* MgTiCu4In2 (No. 123), substitutional Hf on the Ti site, 1 out of 4: r²SCAN+SOC substitution energy -0.10 eV
* Hf4InN3 (No. 194), substitutional C on the N site (site 2 of 2), 1 out of 18: r²SCAN substitution energy 0.93 eV
* Tl3WO3F3 (R3): LDA formation energy -2.05 eV per atom
* Cu2HfSe3 (No. 11), neutral antisite Cu on the Hf sublattice, calculated in a cell of 24 atoms: r²SCAN+D3(BJ) (remark: doubtful: the moment doesn't fit the electron count, so bands are partly filled on this k-mesh) theoretical widest gap near the Fermi level 0.520 eV, theoretical gap between filled and empty levels 0.000 eV
* Cd2HgC3N6 (No. 12): r²SCAN (remark: doubtful) hole mass (harmonic mean over directions) 0.785 m_e
* VWMoMn (No. 216), substitutional Sb on the vanadium site, 1 out of 8: LDA+U (remark: doubtful: the moment doesn't fit the electron count, so bands are partly filled on this k-mesh) net spin moment of the cell 11.23 μB, largest spin moment on one atom 3.546 μB
* NaBe4As3 (No. 166), neutral As vacancy defect (8-fold site), pure-element reservoirs, 32-atom supercell: r²SCAN formation energy 2.94 eV
* WMoS3Se, substitutional As on the S site (site 2 of 3) in a sheet, 16.7% As doping: HSE06 theoretical widest gap near the Fermi level 1.799 eV, theoretical gap between filled and empty levels 0.000 eV
* Sn5Ge7 (No. 8), substitutional Tl on the Sn site (site 2 of 5), 1 out of 10: r²SCAN+SOC density of states within about 0.4 eV of the Fermi level 0.145 states/eV per atom
* Zr4O4TeS3 (No. 8): SevenNet-0 (machine-learned potential) (remark: doubtful: it includes the strain energy of another functional's geometry) energy of mixing from ZrOTe and ZrOS in the P63mc structure 3.629 meV/atom
* Hf4Zr2CN5 (No. 12), neutral antisite C on the N sublattice (site 3 of 3), calculated in a cell of 36 atoms: HSE06 density of states within about 0.4 eV of the Fermi level 0.229 states/eV per atom
* Ge2Sn3SiC6 (No. 1): HSE06 (remark: doubtful: it includes the strain energy of another functional's geometry) energy of mixing from GeSi2C3 and GeSn2C3 in the Cm structure 93.25 meV/atom
* Zr5Te4 (No. 87), substitutional Ta on the Zr site (12-fold site), 10% Ta doping: optB88-vdW density of states within about 0.4 eV of the Fermi level 0.580 states/eV per atom
* Ca3Cu2Ga9 (Immm): rev-vdW-DF2 density of states within about 0.4 eV of the Fermi level 0.278 states/eV per atom
* D022 TaPd3, substitutional Cd on the Pd site (site 2 of 2), 1 out of 27: SCAN+rVV10 density of states within about 0.4 eV of the Fermi level 0.385 states/eV per atom
* C15 NbCo2: OFR2 density of states within about 0.4 eV of the Fermi level 1.492 states/eV per atom